{"formula": "PdAg3", "sg": "P63/mmc", "case": "Zn substituting for Ag, 1 in 18", "xc": "PBEsol", "substitution energy [eV]": -0.62}
{"formula": "trigonal Nb₂C", "sg": "P-3m1, #164", "case": "substitutional bismuth on the niobium site, on 1 of 18 sublattice sites", "xc": "LDA", "remark": "doubtful: it includes the strain energy of another functional's geometry", "substitution energy [eV]": 3.78}
{"formula": "tetragonal MgRh₂PtB", "sg": "P4/mmm, #123", "case": "substitutional carbon on the boron site, on 1 of 8 sublattice sites", "xc": "r²SCAN", "substitution energy [eV]": 1.01}
{"formula": "tetragonal ZrS", "sg": "P4/nmm, #129", "case": "substitutional iron on the zirconium site, on 1 of 16 sublattice sites", "xc": "HSE06", "remark": "doubtful: the cells may differ in a second way, such as a distortion that only some of them made, so their differences needn't come from the stated change", "substitution energy [eV]": 1.66}
{"formula": "triclinic TaMo₃Se₇Te", "sg": "P1, #1", "case": "substitutional arsenic on the selenium site (site 1 of 7), on 1 of 14 sublattice sites", "xc": "PET-MAD-S 1.6 (machine-learned potential)", "remark": "doubtful: it includes the strain energy of another functional's geometry", "substitution energy [eV]": 1.10}
{"formula": "tetragonal Mg₂CdZn₂O₅", "sg": "I-4m2, #119", "case": "substitutional yttrium on the magnesium site, on 1 of 10 sublattice sites", "xc": "BEEF-vdW", "remark": "doubtful: it includes the strain energy of another functional's geometry", "substitution energy [eV]": -1.34}
{"formula": "orthorhombic NbW₂MoS₈", "sg": "Imm2, #44", "case": "substitutional antimony on the tungsten site, on 1 of 4 sublattice sites", "xc": "r2SCAN+SOC", "remark": "doubtful: it includes the strain energy of another functional's geometry", "substitution energy [eV]": 5.01}
{"formula": "trigonal TiSi₂", "sg": "P3₂12, #153", "case": "substitutional bismuth on the silicon site, on 1 of 18 sublattice sites", "xc": "r²SCAN", "substitution energy [eV]": 2.11}
{"formula": "SrAuAs", "sg": "P63/mmc", "case": "Ge substituting for As, 1 in 8", "xc": "HSE06", "remark": "doubtful: it includes the strain energy of another functional's geometry", "substitution energy [eV]": 0.76}
{"formula": "rhombohedral Pt₂Te₃", "sg": "R-3m, #166", "case": "substitutional palladium on the platinum site (next to 6 Te), on 1 of 16 sublattice sites", "xc": "r²SCAN", "substitution energy [eV]": 0.36}
{"formula": "monoclinic CaCu₂Sb₂O₄Se₂", "sg": "C2/m, #12", "case": "substitutional bismuth on the antimony site, on 1 of 8 sublattice sites", "xc": "r²SCAN", "remark": "doubtful: it includes the strain energy of another functional's geometry", "substitution energy [eV]": 0.25}
{"formula": "Ti2MnIr2CoAl2", "sg": "P-4m2", "case": "Fe substituting for Mn, 1 in 4", "xc": "BEEF-vdW", "remark": "doubtful: it includes the strain energy of another functional's geometry", "substitution energy [eV]": -0.24}
{"formula": "tetragonal Ga₃PAsSb", "sg": "P-4m2, #115", "case": "substitutional selenium on the arsenic site, on 1 of 4 sublattice sites", "xc": "r2SCAN+D3(BJ)-ATM", "remark": "doubtful", "substitution energy [eV]": 0.53}
{"formula": "ZrMo2VS8", "sg": "Pmm2", "case": "Cl substituting for S (next to 2 Mo and 1 V), 1 in 16", "xc": "r2SCAN+D3(BJ)", "substitution energy [eV]": -0.46}
{"formula": "tetragonal BaLa₂ZnO₅", "sg": "I4/mcm, #140", "case": "substitutional lead on the barium site, on 1 of 4 sublattice sites", "xc": "LDA", "remark": "doubtful: it includes the strain energy of another functional's geometry", "substitution energy [eV]": 4.32}
{"formula": "tetragonal Ca₂Ir₄ZnSi₃", "sg": "P-4m2, #115", "case": "substitutional aluminum on the silicon site (4-fold site), on 1 of 9 sublattice sites", "xc": "PET-OMAD-S (machine-learned potential)", "substitution energy [eV]": 0.22}
{"formula": "monoclinic Zn₂Si₂P₃As", "sg": "C2, #5", "case": "substitutional tellurium on the arsenic site, on 1 of 4 sublattice sites", "xc": "PET-OMat-S (machine-learned potential)", "substitution energy [eV]": 0.75}
{"formula": "orthorhombic H₂MoO₃Cl₂", "sg": "Pmn2₁, #31", "case": "substitutional tungsten on the molybdenum site, on 1 of 4 sublattice sites", "xc": "r2SCAN+rVV10", "remark": "doubtful: it includes the strain energy of another functional's geometry", "substitution energy [eV]": -0.44}
{"formula": "Hf₃TiTe₈", "case": "substitutional bismuth on the tellurium site (next to 3 Hf) in a sheet, on 1 of 24 sublattice sites", "xc": "HSE06", "remark": "doubtful: it includes the strain energy of another functional's geometry", "substitution energy [eV]": 1.88}
{"formula": "hexagonal PtAg₃", "sg": "P-6m2, #187", "case": "substitutional palladium on the platinum site, on 1 of 9 sublattice sites", "xc": "vdW-DF2", "remark": "doubtful: it includes the strain energy of another functional's geometry", "substitution energy [eV]": -0.08}
{"formula": "zircon-type ScVO₄", "case": "substitutional selenium on the oxygen site, on 1 of 24 sublattice sites", "xc": "PBEsol", "substitution energy [eV]": 4.74}
{"formula": "In5P2AsSb2", "sg": "F222", "case": "Zn substituting for In (next to 4 Sb), 1 in 15", "xc": "r2SCAN+rVV10", "substitution energy [eV]": 0.34}
{"formula": "trigonal Y₃IrRhPtZn₃", "sg": "P3, #143", "case": "substitutional cobalt on the rhodium site, on 1 of 6 sublattice sites", "xc": "r²SCAN", "substitution energy [eV]": 1.75}
{"formula": "tetragonal Ba₂F₂BrI", "sg": "P4mm, #99", "case": "substitutional sulfur on the bromine site, on 1 of 4 sublattice sites", "xc": "r²SCAN", "substitution energy [eV]": 2.77}